gaseous Sb(vinyl)Cl2⁻, doublet, anion of: dichloro(vinyl)antimony
functional: ωB97X-D3(BJ)
lowest Hirshfeld spin population on a single Cl atom: 0.04
maximum Hirshfeld spin population on a single Cl atom: 0.05

gaseous Ti(GeH3)Cl3⁻, doublet, anion of: trichloro(germyl)titanium
functional: ωB97X-D3(BJ)
lowest Hirshfeld spin population on a single Cl atom: 0.01
maximum Hirshfeld spin population on a single Cl atom: 0.03

gaseous MoCl2(PMe3)2⁻, doublet, anion of: dichlorobis(trimethylphosphine)molybdenum
functional: ωB97X-D3(BJ)
remark: a ground state's spin is unsure
lowest Hirshfeld spin population on a single Cl atom: 0.04
maximum Hirshfeld spin population on a single Cl atom: 0.06
lowest Hirshfeld spin population on one trimethylphosphine ligand: 0.02
highest Hirshfeld spin population on one trimethylphosphine ligand: 0.08

gaseous SbOCl3⁻, doublet, anion of: trichlorooxoantimony
functional: ωB97X-D3(BJ)
lowest Hirshfeld spin population on a single Cl atom: 0.08
maximum Hirshfeld spin population on a single Cl atom: 0.22